DFT results

formula; space group; functional; total DOS at the Fermi energy calculated with SOC [per eV per atom]
Mg-Sn compound Mg3Sn5; P4/mmm; r2SCAN; 0.45